formula & system & theory & remark & log10 of the uptake selectivity for W(110) over HfO$_2$ (ratio of rates) at 250 °C & log10 of the uptake selectivity for W(110) over HfO$_2$ (ratio of rates) at 400 °C & log10 of the uptake selectivity for W(110) over HfO$_2$ (ratio of rates) at 550 °C \\
\hline
clean W(110) surface versus an a-HfO$_2$ surface with 6.7 OH groups per nm² & initial uptake of MoO2Cl2 after the inhibitor butanal (100 Pa; a layer with a one-molecule gap in each cell wherever it stays), precursor at 10 Pa & transition-state theory on rev-vdW-DF2//r²SCAN+rVV10 (no better than guessing on published processes) & this method missed its lab check on sticking probabilities; first steps on ideal surfaces, not a film's selectivity; one patch of a glass that a learned potential made; this approach missed its lab check on selectivity; uptake on HfO2 is rough; uptake on W(110) may be too high & 0.0 & 0.1 & 0.4 \\